Calculated properties

We ran binary-encounter-Bethe (BEB) theory on G0W0 levels//ωB97X-D3(BJ) on gaseous IrCp(CO)(SMe2) (name: carbonyl(cyclopentadienyl)(dimethyl sulfide)iridium) (remark: not checked against measurements) and found that its 50 eV total electron ionisation (EI) cross-section is 33.0 Å², its 70 eV total electron ionisation (EI) cross-section is 34.4 Å², its 100 eV total electron ionisation (EI) cross-section is 33.1 Å², its 200 eV total electron ionisation (EI) cross-section is 26.0 Å², its 500 eV total electron ionisation (EI) cross-section is 15.2 Å² and its 1000 eV total electron ionisation (EI) cross-section is 9.19 Å².
We ran r2SCAN with a full core hole on an O atom (of a hydroxyl; neighbours Zn at 1.97 Å (which has 4 O), Zn at 2.00 Å (4 O), Zn at 2.38 Å (4 O); H at 0.982 Å; 0.98 Å from the defect) at interstitial H (charge +1; as a hydroxyl; nearest metals Zn at 2.3 Å, Zn at 2.4 Å, Ga at 2.8 Å, Zn at 3.1 Å and Ga at 3.2 Å) in amorphous In-Ga-Zn oxide (In:Ga:Zn = 1:1:2) (1 eV broadening, energy scale calibrated to ZnO's measured peak) (remark: such values missed their lab check; a learned potential made the glass) and found that its leading-edge position of the O K-edge XAS at σ_abs = 0.25 Mb is 533.28 eV, its spectral centroid Ec of the oxygen K-edge absorption in the range 528 to 548 eV is 539.55 eV, its energy position of peak 1 of 2 in the O K-edge X-ray absorption near-edge structure is 537.1 eV and its E_peak (O K-edge XAS, 2nd of 2 peaks) is 541.2 eV.
When an In atom (bonded to 5 O; 2.98 Å from the defect) at interstitial H (charge -1; as H on metal; nearest metals Zn at 1.6 Å, In at 2.1 Å, In at 2.6 Å, In at 3.0 Å and In at 3.4 Å) in amorphous In-Ga-Zn-O (In:Ga:Zn = 2:1:2) is calculated with r2SCAN (remark: not checked against measurements; a learned potential made the glass; usually not the lowest form at this charge; without the cell's charged background, about 0.2 eV higher per unit of positive charge; with the core hole its sign may differ), the In 1s XPS binding energy shift (initial-state approximation) referenced to the mean of all In sites in the defect-free film is 0.02 eV and the initial-state contribution to the In 1s binding energy shift, referenced to the same atom with no defect present is -0.02 eV.
When Ag in an interstitial position in bixbyite dysprosium(III) oxide is calculated with HSE06 (remark: the guest may have taken a host atom's site), the closest silver–oxygen distance, charge state -1 is 2.23 Å.
We ran r2SCAN+rVV10 on an unsupported (101) nanosheet comprising 4 cationic layers of orthorhombic Pca21-ZrO₂ (polar axis c, with 1 × (OH⁻ added on the positive face and H⁺ added on the negative face) per 37 Å² cell) (remark: not checked against measurements; the bare film is only metastable; sensitive to the arrangement of H) and found that its shift in bulk-based ionization potential from the bare-slab value (averaged over both surfaces) is 0.12 eV.
We ran HSE06-D3//r2SCAN+rVV10 on CHF₃ adsorbed on the clean InP(110) surface (coverage 0.68 per nm², intact) (remark: the same calculation in r2SCAN+rVV10 missed its lab check) and found that its ΔE_ads (negative means binding) is -0.32 eV.
When a free-standing 4-cation-layer (10-10) slab of hexagonal P-3m1 La₂O₃ (indexed on a 3.9 × 3.9 × 6.1 Å cell, 2×1 cell, with 5 H2O taken up on each face per 48 Å² cell) is calculated with r2SCAN+rVV10 (remark: not checked against measurements), the energy referenced to the hexagonal bulk (P-3m1) and free H₂O at 0 K is -426.6 meV per cation.
When gaseous MoH(CO)4 (name: tetracarbonylhydridomolybdenum) is calculated with binary-encounter-Bethe (BEB) theory on G0W0 levels//ωB97X-D3(BJ) (remark: not checked against measurements), the electron-impact ionisation rate coefficient for Maxwellian electrons at kT = 2 eV is 9.2e-16 m³/s, the electron-impact ionisation rate coefficient for Maxwellian electrons at kT = 3 eV is 5.3e-15 m³/s, the electron-impact ionisation rate coefficient for Maxwellian electrons at kT = 5 eV is 2.8e-14 m³/s and the electron-impact ionisation rate coefficient for Maxwellian electrons at kT = 10 eV is 1.3e-13 m³/s.